Q: What does DFT-r2SCAN give for geikielite (magnesium titanium trioxide) [R-3, #148] (uniaxial strain ∥ [1-100]: -2.4%)?
A: The energy relative to the unstrained cell is 5.094 meV/atom and the uniaxial stress, positive in tension is -6.664 GPa.

Q: What does r²SCAN+D3(BJ) give for Sn3SSe3Te2 [P3m1, #156]?
A: The density is 5.859 g/cm³, the mean distance to the nearest neighbour is 2.750 Å, the lattice constant a is 3.886 Å, the lattice constant c is 19.07 Å and the mean distance from the Sn site to its 6 nearest neighbours is 2.772 Å.

Task: estimate the rMGGAC result for RbTaF3 [Pm-3m, #221] ((001)-plane biaxial strain: -2.25%, cell clamped out of plane).
Answer: calculated band gap 0.00 eV

Q: What does DFT-r2SCAN give for CuGa3P2Se2 [P-4m2, #115] (in the CuAl3P2Se2 lattice)?
A: The mean distance to the nearest neighbour is 2.374 Å and the mean distance from the Ga site to its 4 nearest neighbours is 2.390 Å.